Formula & Space group & Case & Functional & Result \\
\hline
SrCuMnGe2 & I-4m2 & (100) surface, 6.3 Å film & PET-OMat-S (machine-learned potential) & specific surface energy 1.00 J/m2 \\
YCu2Si2 & I4/mmm & (100) surface, 7.9 Å film & r2SCAN+SOC & work function 4.18 eV \\
strontium oxide (SrO$_{3}$) & Aea2, No. 41 & (100) face, film thickness 11.7 Å & HSE & calculated energy gap 4.34 eV \\
strontium calcium bismuth sulfide (Sr$_{2}$Ca$_{2}$Bi$_{2}$S) & I4/mmm, No. 139 & (100) face, film thickness 10.3 Å & HSE & calculated energy gap 1.06 eV \\